Calculated properties

Calculations on SrHfTeO6 (P312) with r2SCAN yield a mean atomic volume of 14.7 Å^3/atom. Calculations on Hg2Be3S4Se (#119) with PBEsol yield a Debye temperature (elastic) of 312.1 K. With HSE06, we obtain for Cs2KInH4 (#8) a formation energy from the elements of -0.16 eV per atom. Calculations on HfNi2Si2 (#139) (+1.5% uniaxial strain along [100], other dimensions held) with r2SCAN yield a mean nearest-neighbour distance of 2.379 Å, a shortest Hf–neighbor distance in the first coordination shell of 2.892 Å and a first-shell Hf bond distance (max.) of 3.069 Å. With SevenNet-0 (machine-learned potential), we obtain for MgHg4S2Se3 (R3m) a formation energy from the elements of -0.40 eV per atom. Calculations on Hf3Te2 (#139) (+2.25% uniaxial strain along [100], other dimensions held) with HSE06+D3(BJ) yield an electronic DOS in a window of about ±0.2 eV centered on the Fermi energy of 0.310 states/eV per atom. With HSE06, we obtain for CuC2N3 (#62) (-1% biaxial strain in the (001) plane) (remark: doubtful: it relaxed to a cell whose proportions differ from the given one's by over 8%) a calculated energy gap of 4.67 eV. Calculations on TiSHI (#160) with SevenNet-l3i5+D3(BJ) (machine-learned potential) yield a bulk modulus B of 71 GPa. With SCAN, we obtain for ordered Mg0.5Zn0.5PbTe2 (#25) (on the lattice of MgCd2ZnTe4) (remark: doubtful: the cells may differ in a second way, such as a distortion that only some of them made, so their differences needn't come from the stated change) a calculated direct gap Eg,dir of 0.435 eV. Calculations on ordered Hf0.5Ti0.5As0.5P0.5 (#186) with HSE06 yield a calculated energy gap of 0.00 eV. Calculations on ordered ZrV3Si0.5Ge1.5 (#5) with MACE-MPA-0 (machine-learned potential) yield a modulus of rigidity (Hill average) of 75.91 GPa, a Young's modulus (Voigt–Reuss–Hill average) of 194.1 GPa, a Poisson's ratio (Voigt–Reuss–Hill average) of 0.279, a longitudinal sound velocity vl (polycrystalline) of 6.140 km/s, a S-wave velocity of the polycrystalline material of 3.401 km/s and a Debye temperature (elastic) of 452.6 K. With r2SCAN, we obtain for a two-dimensional (2D) nanosheet of SnMoTe4 a mean nearest-neighbour distance of 2.830 Å, an out-of-plane distance between the outermost atoms of 4.593 Å, an a-axis lattice constant of 3.657 Å, a b-axis lattice constant of 6.283 Å and a mean Sn-site bond distance (CN = 8) of 3.036 Å.